First-principles data

[r²SCAN molecular dynamics] pristine platinum (111) surface, recoil ejection of Pt from the surface, kick 25° from the outward normal at a random open azimuth to the Pt atom, which has 9 Pt-Pt bonds to the surface and is outermost, 0.80 nm² cell at 0 K, one trajectory after a recoil of 10.52 eV: F_restoring on Pt at t = 19.34 fs = 1.30 eV/Å, F_restoring on Pt at t = 37.03 fs = 1.48 eV/Å, F_restoring on Pt at t = 55.63 fs = 2.15 eV/Å, F_restoring on Pt at t = 75.39 fs = 2.85 eV/Å, F_restoring on Pt at t = 100.47 fs = 2.85 eV/Å, F_restoring on Pt at t = 128.18 fs = 2.35 eV/Å